Computed values

1. N occupying the oxygen site in amorphous 1:1:2 In-Ga-Zn oxide, original O coordination: 1 Ga at 1.90 Å, 2 Zn at 2.08 and 2.25 Å, 1 In at 2.09 Å, electron chemical potential at the CBM, referred to half a molecule each of N2 and O2: r2SCAN meta-GGA (remark: a learned potential made the glass; not checked against measurements, and a related check on crystals missed; one site in one model) formation energy at charge -1 3.33 eV
2. amorphous 5:1:6 indium-gallium-zinc oxide, O atom (neighbours Zn at 2.06 Å (which has 4 O), In at 2.09 Å (4 O), In at 2.12 Å (5 O); 2.04 Å from the defect) at an O vacancy (charge +2; the missing O was bonded to 4 In; nearest metals In at 1.8 Å, In at 2.2 Å, In at 2.2 Å, In at 2.8 Å and In at 3.6 Å), broadened by 1 eV, energy scale aligned to the experimental peak of ZnO: r2SCAN with half a core hole (remark: not checked against measurements; a learned potential made the glass; includes a lasting rearrangement of the glass) X-ray absorption cross-section σ at O K-edge peak 1 of 3 1.12 Mb, O K-edge XAS intensity at the top of peak 2 of 3 (as a cross section) 0.65 Mb, absolute height of the 3rd of 3 oxygen K-edge absorption peaks 0.67 Mb
3. gaseous S(OH)(OiPr)⁻, doublet, rearranged, anion of: hydroxo(isopropoxo)sulfur: ωB97X-D3(BJ) d_min(S–O) 1.571 angstrom
4. Y substituting for Hf paired with an O vacancy at the 180° domain wall on (010) in polar orthorhombic (Pca2₁) HfO2, no sign change of the tetragonal X_2⁻ mode, polar layers in register, net charge +1, defect at fractional positions (0, 0, 0) and (-0.25, -0.25, -0.25) of the nonpolar parent, O site with CN = 3, wall area 53 Å² per defect, wall migration by the shift-inside path (O stays in its cation tetrahedron): LDA on r2SCAN+rVV10 geometries (remark: not checked against measurements) total barrier to moving the same area of domain wall with no defect present 0.191 eV